| crystal | symmetry | method | remark | surface energy σ [J/m2] | measured |
|---|---|---|---|---|---|
| Co$_3$Pt$_8$(31$\bar{2}$) slab | C2/m, no. 12 | r2SCAN meta-GGA | - | 1.74 | - |
| beta-Si$_3$N$_4$(10$\bar{1}$0) slab | - | r2SCAN meta-GGA | may be polar | 2.62 | Si3N4 (phase not stated): mean surface energy 1.8 J/m² (clean powder surface) |
| Ta$_2$NbB$_2$(211) slab | P4/mbm, no. 127 | r2SCAN meta-GGA | - | 3.28 | - |
| Ta$_2$Si(111) slab | I4/mcm, no. 140 | r2SCAN meta-GGA | - | 2.75 | - |